At the optB88-vdW//rev-vdW-DF2 level, the reaction Ru(CH2CHCHCH2)(PhEt)* → Ru(CH2CHCHCH2)* + PhEt* on Ru(10-15) precovered with 11.8 H per nm² (1.69 nm² cell, PhEt: ethylbenzene) (remark: the same calculation in rev-vdW-DF2 missed its lab check on clean surfaces' barriers; an adsorbate's ring lies on the surface, and has nearly left its metal) shows a forward activation barrier from the adsorbed reactant of 0.15 eV. At the rev-vdW-DF2 level, the reaction NiCp(NO)* → Ni(NO)* + (Cp)* on Si-terminated NiSi2(111) precovered with 15.6 Si per nm² (slab cell with a surface area of 1.15 nm²) (remark: this method missed its lab check on clean surfaces' barriers; the surface itself rearranges; only an estimate, as no saddle converged) shows a forward activation barrier from the adsorbed reactant of 1.08 eV and an E_a,app (from the gas-phase reactant) of -0.32 eV. According to RPBE//rev-vdW-DF2, the reaction Sc(N(CH3)2)2* → Sc(CH3NCH2)(N(CH3)2)* + H* on Sc/Si-terminated ScSi(010) (axes c < a < b) (remark: the barrier may be too low, as DFT didn't follow the whole path) has a forward activation barrier from the adsorbed reactant of 0.64 eV. At the optB88-vdW//rev-vdW-DF2 level, TiCl4* → TiCl3* + Cl* on Al3Ti(110), Al-terminated, 7.1 CH3 nm⁻² precoverage (slab cell with a surface area of 1.4 nm²) (remark: the same calculation in rev-vdW-DF2 missed its lab check on clean surfaces' barriers; the layer has a lower arrangement that the search missed; the surface itself rearranges; the layer rearranges into a higher form than its reference, and a lower one may exist; the search may have missed a lower arrangement of the layer; the layer is metastable; getting through the layer probably has a higher barrier; only an estimate, as no saddle converged) shows a forward activation barrier from the adsorbed reactant of 0.37 eV and an E_a,app (from the gas-phase reactant) of -0.11 eV. According to optB88-vdW//rev-vdW-DF2, the reaction Mo((CH3)3CN)2(N(CH3)2)2* → Mo((CH3)3CN)2(CH3NCH2)(N(CH3)2)* + H* on Si-terminated Mo5Si3(110) (remark: the same calculation in rev-vdW-DF2 missed its lab check) has a forward activation barrier from the adsorbed reactant of 1.22 eV and an E_a,app (from the gas-phase reactant) of -1.22 eV. According to RPBE//rev-vdW-DF2, the reaction Ti(CH3)2Cp2* → Ti(CH2)(CH3)Cp2* + H* on Si-terminated C54-TiSi2(111) precovered with 13.2 H per nm² (slab cell with a surface area of 1.82 nm²) (remark: the surface itself rearranges; the layer rearranges into a lower form than its reference; the layer has a lower arrangement that the search missed; the barrier may be too high, as the path starts above the reactants' lowest state; counts from the reactant's rearranged layer; the top may be too high, as its layer is in a higher form than the reactant's; the search may have missed a lower arrangement of the layer; may include a further rebuilding of the surface; only an estimate, as no saddle converged; the reactant is unbound in this method, so this means little) has a forward activation barrier from the adsorbed reactant of 2.24 eV. At the optB88-vdW//rev-vdW-DF2 level, the reaction CoCp(CO)2* → CoCp(CO)* + CO* on Co/Si-terminated CoSi(100) precovered with 5.1 CH3 per nm² (1.56 nm² cell) (remark: the same calculation in rev-vdW-DF2 missed its lab check on clean surfaces' barriers) shows a forward activation barrier from the adsorbed reactant of 1.08 eV, an E_a,app (from the gas-phase reactant) of -0.92 eV and a coverage-induced shift of the transition-state energy from its clean-surface value, both relative to the gas phase of 1.00 eV. At the rev-vdW-DF2 level, the reaction cyclo[C(CH)CCHCHCH]* → cyclo[CCCHCHCH]* + CH* on Si-terminated ZrSi2(021) (axes c < a < b) (remark: this method missed its lab check; a much lower path may exist) shows a forward activation barrier from the adsorbed reactant of 1.98 eV. According to RPBE//rev-vdW-DF2, breakdown of HCOOH* into HCO* and OH* on an Ir(211) surface carrying a preadsorbed F layer of 12.8 atoms per nm² (slab cell with a surface area of 1.09 nm²) (remark: the barrier may be too high, as the path starts above the reactants' lowest state; the layer rearranges into a higher form than its reference, and a lower one may exist) has a forward activation barrier from the adsorbed reactant of 2.61 eV, an E_a,app (from the gas-phase reactant) of 2.39 eV and a coverage-induced shift of the transition-state energy from its clean-surface value, both relative to the gas phase of 2.16 eV. At the optB88-vdW//rev-vdW-DF2 level, the reaction CH3OH* → CH3* + OH* on Rh(211) precovered with 1.7 (EtCp) per nm² (1.78 nm² cell) (remark: the same calculation in rev-vdW-DF2 missed its lab check on clean surfaces' barriers; a lower path, on which other bonds change too, may exist) shows a forward activation barrier from the adsorbed reactant of 1.49 eV, a reverse activation barrier from the separately adsorbed products of 2.36 eV and an E_a,app (from the gas-phase reactant) of 0.68 eV. According to optB88-vdW//rev-vdW-DF2, the reaction Al(iPr-amd)(CH3)* → Al(iPr-amd)* + CH3* on Co(0001) (iPr-amd: N,N'-diisopropylacetamidinate) (remark: the same calculation in rev-vdW-DF2 missed its lab check) has a forward activation barrier from the adsorbed reactant of 1.65 eV. At the r2SCAN+rVV10//rev-vdW-DF2 level, the reaction CF2C(O)CHC(CF3)O* → CF3C(O)CHC(CF)O* + F* on Al/Cu-terminated θ-CuAl2(101) (remark: the same calculation in rev-vdW-DF2 missed its lab check; the saddle has no imaginary mode on a rigid slab) shows a forward activation barrier from the adsorbed reactant of 0.23 eV. At the rev-vdW-DF2 level, the reaction Ni(iPr-amd)2* → Ni(iPr-amd)* + iPr-amd* on Ni/Si-terminated NiSi(111) precovered with 3.9 CH3 per nm² (1.54 nm² cell, iPr-amd: N,N'-diisopropylacetamidinate) (remark: this method missed its lab check on clean surfaces' barriers; an adsorbed state may be short-lived; the surface itself rearranges; the layer rearranges into a higher form than its reference, and a lower one may exist; a lower path may have been missed) shows a forward activation barrier from the adsorbed reactant of 0.33 eV. According to rev-vdW-DF2, the reaction Mo(CH3C(CH2)(CH3)N)((CH3)3CN)(N(CH3)2)2* → Mo((CH3)3CN)(N(CH3)2)2* + CH3C(CH2)(CH3)N* on Mo/N-terminated β-Mo2N(001) (remark: this method missed its lab check) has a forward activation barrier from the adsorbed reactant of 1.18 eV. At the RPBE//rev-vdW-DF2 level, the elementary step ZrI3* → ZrI2* + I* on D0₂₃-type ZrAl3(110) with Al termination shows a forward activation barrier from the adsorbed reactant of 0.23 eV. According to RPBE//rev-vdW-DF2, the reaction Al(CH3)2(Cp)* → Al(CH3)(Cp)* + CH3* on Al/Cu-terminated η2-CuAl(001) (axes b < c < a) has a forward activation barrier from the adsorbed reactant of 0.01 eV and an E_a,app (from the gas-phase reactant) of -0.24 eV.